Computed values

Crystal & Space group & System & Functional & Remark & Result & experimental value \\
\hline
Au4InBi & R3 & +3% uniaxial deformation along [0001], cell otherwise fixed & GGA-PBEsol & without LO-TO splitting & highest optical phonon frequency at Γ 172 cm-1 & - \\
TiHf2S4Se2 & P-3m1 & - & HSEsol & - & calculated smallest valence-to-conduction band gap at the same k-point 0.661 eV & - \\
MnFe4Co2Ni3 & P4mm & - & PET-OMat-S (machine-learned potential) & - & c44 114.9 GPa; Poisson's ratio ν_H in the Hill approximation 0.276; speed of sound (longitudinal, polycrystalline) 5.373 km s⁻¹; transverse sound velocity v_t of the polycrystalline aggregate 2.987 km s⁻¹; Debye temperature derived from elastic moduli 444.0 K & - \\
FeB-type titanium monosilicide & - & sheared by +1.2% between the [010] and [100] axes & GGA-PBE & - & calculated band-gap energy 0.0 eV & unstrained TiSi (Pnma): band gap = 0 eV (metallic, no gap) \\
ordered GaTe0.5Se0.5 & - & 2D slab & GGA-PBEsol & - & calculated band-gap energy 1.2 eV & - \\
Ag2PbAsI & P3m1 & - & PBE+D3 & - & c13 25.65 GPa; c33 45.68 GPa; c44 3.81 GPa; Poisson's ratio ν_H in the Hill approximation 0.408; speed of sound (longitudinal, polycrystalline) 2.411 km s⁻¹; transverse sound velocity v_t of the polycrystalline aggregate 0.950 km s⁻¹ & - \\
ZrTi3Si3Ge & Pm & - & GGA-PBE & doubtful: it includes the strain energy of another functional's geometry & ΔH_f -0.7 eV per atom & - \\
germanium(II) sulfide & F-43m & - & r²SCAN & doubtful: it includes the strain energy of another functional's geometry & energy relative to the rock-salt phase 300.1 meV atom⁻¹ & - \\